Simulation summary

## Ga2S3, Zn substituting for Ga (6-fold site) in a sheet, 1 in 16
r2SCAN results
remark: doubtful
vacuum work function: 6.93 eV

## Ca<sub>3</sub>Bi<sub>2</sub>Sb [P6<sub>3</sub>/mcm, hexagonal], (10-10) slab, t<sub>film</sub> = 7.2 Å
vdW-DF-cx results
vacuum work function: 3.26 eV

## TiV<sub>2</sub>Si<sub>6</sub> [C222, orthorhombic], (001) slab, t<sub>film</sub> = 19.1 Å
LDA results
vacuum work function: 4.44 eV

## SrPt<sub>2</sub>ZnGe, (100) surface slab, thickness t ≈ 9 Å (ordered-cell indices), Ir substitution at the outermost Pt sites
PBEsol results
vacuum work function: 3.87 eV

## tetragonal U<sub>3</sub>Si, (101) slab, t<sub>film</sub> = 9.7 Å
HSE06 results
vacuum work function: 3.47 eV

## Al, (0001) film, about 14 Å thick
r2SCAN results
vacuum work function: 4.08 eV

## Zr<sub>12</sub>PS<sub>19</sub>Te<sub>4</sub>, 2D sheet
PBEsol results
remark: doubtful
vacuum work function: 6.01 eV

## BaFeP [P4/nmm, tetragonal], (100) slab, t<sub>film</sub> = 11.4 Å
r2SCAN results
vacuum work function: 2.68 eV

## Pd<sub>4</sub>Te [P-42<sub>1</sub>c, tetragonal], (001) slab, t<sub>film</sub> = 5.7 Å
HSE06 results
vacuum work function: 4.82 eV

## Ag<sub>2</sub>Cu<sub>7</sub> [P-31m, trigonal], (11-20) slab, t<sub>film</sub> = 6.8 Å
HSE06 results
vacuum work function: 4.31 eV

## CrP<sub>4</sub> [C2/c, monoclinic], (001) slab, t<sub>film</sub> = 5.3 Å
PBEsol results
vacuum work function: 5.11 eV

## TiSi [Cmmm, orthorhombic], (010) slab, t<sub>film</sub> = 12.4 Å
PBEsol results
vacuum work function: 3.64 eV

## TiAl<sub>3</sub>N<sub>4</sub> [I4/mmm, tetragonal], (100) slab, t<sub>film</sub> = 10.3 Å
optB88-vdW results
vacuum work function: 2.49 eV

## InAsS3, neutral As-on-S antisite (next to 2 As and 1 In) in a sheet, 20-atom cell
PBEsol results
remark: doubtful
vacuum work function: 5.64 eV

## Rh2CoSe6 [C2/m], (110) surface, 3.6 Å film
PBEsol results
vacuum work function: 4.85 eV

## WPt<sub>4</sub> [I4/m, tetragonal], (110) slab, t<sub>film</sub> = 8.8 Å
optB86b-vdW results
vacuum work function: 5.21 eV